DFT results

compound  space group  system  method  remark  result
Ti2SiAsTe2  -  neutral Si vacancy in a sheet, 24-atom cell  LDA  -  D(E) averaged from about 0.4 eV below to about 0.4 eV above EF 0.510 states/eV per atom
Y5NiPb3  P63/mcm  neutral Y-on-Pb antisite, 36-atom cell, from the pure elements  PET-OMat-S (machine-learned potential)  -  formation enthalpy 2.21 eV
AlIr₂Ta₂Sb  I4̄2d  -  HSEsol  -  calculated bandgap 1.22 eV
Zr₈C₅N  Immm  -  MS1  doubtful: it includes the strain energy of another functional's geometry  formation energy from the elements -0.97 eV per atom
VTaB₃  Cmcm  (001) facet, 7.6 Å thin film  HSE  -  D(E) averaged from about 0.2 eV below to about 0.2 eV above EF 0.192 states/eV per atom
SnCo₂Mn  P4/mmm  point defect Ge(Sn), 12.5% Ge substitution  BEEF-vdW  -  D(E) averaged from about 0.4 eV below to about 0.4 eV above EF 0.522 states/eV per atom; spin polarization around the Fermi energy 35.48 %; total spin magnetic moment of the cell 40.02 μB; maximum atom-resolved spin moment 3.208 μB
Ga3Al3P5As  P2  Sn substituting for Al (next to 1 As and 3 P), 1 in 6  r2SCAN+rVV10  -  substitution energy E_sub 2.35 eV
Cu2ZnGeS3Te  Cm  neutral Zn-on-Te antisite, 32-atom cell, from the pure elements  LDA  doubtful: it includes the strain energy of another functional's geometry  formation enthalpy 1.68 eV
Mo7Ni  Im-3m  -  TM  -  D(E) averaged from about 0.4 eV below to about 0.4 eV above EF 0.881 states/eV per atom
Ni₂SeTe₂  P1̄  (001) facet, 9.9 Å thin film  r²SCAN  -  mean distance to the closest neighbouring atom 2.422 Å; film thickness (nucleus to nucleus) 7.844 Å; minimum nearest-neighbour distance 2.329 Å
ZrHf₃CN₃  Pm3̄m  point defect O(N), 1 of 12 replaced  r²SCAN  -  lattice parameter along the a axis 4.562 Å; average distance from the dopant site to its 6 nearest neighbors 2.358 Å; per-atom volume change ΔV/V0 0.085 %
HfZrGe2  Pmc21  (110) surface, 9.4 Å film  r2SCAN+SOC  -  workfunction 3.23 eV